La6Ge2Bi3Te (C2/m) by r2SCAN+rVV10 -> states at the Fermi level per eV per atom of its element (Te 5s) 0.001, states at the Fermi level per eV per atom of its element (Te 5p) 0.068
SrSbF5 (#57) by r2SCAN shifted to the HSE06 gap -> refractive index at 589 nm (along a) 1.61, refractive index at 589 nm (along b) 1.61, refractive index at 589 nm (along c) 1.66
Tl3La2CeTe6 (#12) by r2SCAN+rVV10 -> band centre from the valence band top (filled shells, Te 5p) -2.11 eV
TiFeRhSn (#216) by r2SCAN -> log moment slope with log volume 1.69, hydrostatic bulk modulus 168 GPa